First-principles data

crystal  system  theory  remark  result
vacancy-compensated In-doped Pca2₁ HfO2, In on 12.5% of cation sites and vacancies on 3.12% of O sites  fully relaxed Hf28In4O62 supercell, one special quasi-random structure  r²SCAN+rVV10  -  mean net Bader charge of In 2.00 e; mean net Bader charge of Hf 2.72 e; mean net Bader charge of O -1.36 e
tetragonal (P42/nmc) HfO2 co-doped with 3.12 at.% In and 3.12 at.% Ta (cation basis)  fully relaxed Hf30InTaO64 supercell, one special quasi-random structure  r²SCAN+rVV10  -  mean net Bader charge of In 2.03 e; mean net Bader charge of Hf 2.74 e; mean net Bader charge of Ta 3.03 e; mean net Bader charge of O -1.36 e
random zinc-blende In0.75Al0.25P alloy  -  r²SCAN  -  mean Bader charge per In atom 0.97 e; mean Bader charge per Al atom 2.20 e; mean Bader charge per P atom -1.28 e
amorphous In–Sn mixed oxide, In:Sn = 1:1 in at.%  -  r²SCAN  a learned potential made the glass; not checked against measurements  mean In Bader charge 1.97 e; mean Sn Bader charge 2.54 e; mean O Bader charge -1.29 e
amorphous In–Zn mixed oxide, In:Zn = 1:2 in at.%  -  r²SCAN  a learned potential made the glass  mean In Bader charge 1.92 e; mean Zn Bader charge 1.29 e; mean O Bader charge -1.28 e
polar orthorhombic Hf0.5Zr0.5O2 (space group Pca2_1) with 3.12% of the cations replaced by In and 3.12% by Ta  fully relaxed Hf15Zr15InTaO64 supercell, one special quasi-random structure  r²SCAN+rVV10  -  mean net Bader charge of In 2.04 e; mean net Bader charge of Hf 2.73 e; mean net Bader charge of Zr 2.69 e; mean net Bader charge of Ta 3.04 e; mean net Bader charge of O -1.35 e
amorphous In–Sc mixed oxide, In:Sc = 5:1 in at.%  -  r²SCAN  a learned potential made the glass; not checked against measurements  mean In Bader charge 1.93 e; mean Sc Bader charge 2.10 e; mean O Bader charge -1.30 e
antipolar orthorhombic (Pbca) ZrO2 with In on 6.25% of the cation sites and Nb on 6.25% of the cation sites  stress-free, one quasi-random Zr28In2Nb2O64 cell  r²SCAN+rVV10  -  mean net Bader charge of In 2.04 e; mean net Bader charge of Zr 2.69 e; mean net Bader charge of Nb 2.88 e; mean net Bader charge of O -1.33 e
antipolar orthorhombic (Pbca) Hf0.5Zr0.5O2 with In on 12.5% of the cation sites and Ta on 12.5% of the cation sites  stress-free, one quasi-random Hf12Zr12In4Ta4O64 cell  r²SCAN+rVV10  -  mean net Bader charge of In 2.04 e; mean net Bader charge of Hf 2.73 e; mean net Bader charge of Zr 2.69 e; mean net Bader charge of Ta 3.04 e; mean net Bader charge of O -1.33 e